DFT results

[DFT (r2SCAN)] VZnBiO5 (P2_1/c, monoclinic): mean Bader atomic volume of bismuth = 20.2 Å^3, mean Bader atomic volume of zinc = 9.0 Å^3, mean Bader atomic volume of vanadium = 7.6 Å^3, mean Bader atomic volume of oxygen = 15.0 Å^3
[DFT (r2SCAN)] Pt2FeO6 (P-31m, trigonal): magnitude of m_s(Fe) with SOC = 3.84 Bohr magnetons, total spin moment (SOC included) = 0.57 μB per formula unit
[hybrid DFT (HSE06)] V2AmEuO8 (I-4m2, tetragonal): theoretical electronic band gap = 1.65 eV
[DFT (r2SCAN)] Sn6Co6Zr (P6/mmm, hexagonal): nearest-neighbour bond length d(Co–Sn) = 2.63 Å, nearest-neighbour bond length d(Zr–Sn) = 2.86 Å
[DFT (r2SCAN)] RhMo2Ta6 (C2/m, monoclinic): B_0 = 235 GPa
[DFT (r2SCAN)] BaBi2B4O10 (P21/c): nearest-neighbour bond length d(B–O) = 1.35 Å, nearest-neighbour bond length d(Bi–O) = 2.13 Å, nearest-neighbour bond length d(Ba–O) = 2.76 Å
[DFT (r2SCAN)] CaThV2O8 (I-4m2): per-atom electron population of the occupied Th(6d) states = 1.3, occupied Th 6d band center relative to the valence band maximum = -2.75 eV, per-atom electron population of the occupied Th(5f) states = 0.6, occupied Th 5f band center relative to the valence band maximum = -1.67 eV, per-atom electron population of the occupied V(3d) states = 2.9, occupied V 3d band center relative to the valence band maximum = -2.85 eV
[hybrid DFT (HSE06)] U2Na2O5F2 (I4/mmm, tetragonal): theoretical smallest direct band-gap energy E_g,dir = 3.88 eV